Computed values

CaCuAl in I4/mmm by r²SCAN+rVV10 => density of states within about 0.4 eV of the Fermi level 0.344 states/eV per atom
IrCo6Ni5 in Cmmm, neutral Co vacancy (next to 4 Co, 1 Ir and 7 Ni), 36-atom cell by N12 => density of states within about 0.4 eV of the Fermi level 1.317 states/eV per atom, spin polarisation near the Fermi level -52.32 %, net spin moment of the cell 38.23 μB, largest spin moment on one atom 1.679 μB
Sc5MnCu4 in P4/mmm, (110) surface, 4.5 Å film by r²SCAN+rVV10 => density of states within about 0.2 eV of the Fermi level 0.829 states/eV per atom, spin polarisation near the Fermi level -10.61 %, largest spin moment on one atom 3.682 μB
BaSrSn2F12 in R-3m by MS2 (remark: doubtful: it includes the strain energy of another functional's geometry) => energy of mixing from BaSnF6 and SrSnF6 in the R-3m structure -0.106 meV/atom
TaRhAl2 in P4/mmm, (110) surface, 4.1 Å film by DFT (r2SCAN) (remark: doubtful) => density of states within about 0.2 eV of the Fermi level 0.595 states/eV per atom
MnTe2S6 in C2/m, neutral F(i), 27-atom cell by r²SCAN+rVV10 => net spin moment of the cell 10 μB, largest spin moment on one atom 3.678 μB
CdZnS2 in Pmc2_1, (010) surface, 13.8 Å film by BEEF-vdW (remark: doubtful: it includes the strain energy of another functional's geometry) => surface energy 0.4 J/m²
YSb15 in R3m by vdW-DF3-opt1 => calculated gap between filled and empty levels 0.000 eV
Sc4P3S in Cmmm by vdW-DF3-opt2 => formation energy -1.8 eV per atom
Mg3Pd4Al in I4/mmm by optB86b-vdW => density of states within about 0.4 eV of the Fermi level 0.386 states/eV per atom
Pt5NiGe4 in Amm2 by MACE-MPA-0 (machine-learned potential) (remark: without LO-TO splitting) => highest zone-center phonon 237 cm⁻¹
Pt3Au in Pm-3m by DFT (PBEsol) => density of states within about 0.4 eV of the Fermi level 1.118 states/eV per atom, shear modulus (Hill average) 63.64 GPa, Young's modulus (Hill average) 176.4 GPa, Poisson's ratio (Hill average) 0.386, longitudinal speed of sound in a polycrystal 4.040 km/s, transverse speed of sound in a polycrystal 1.741 km/s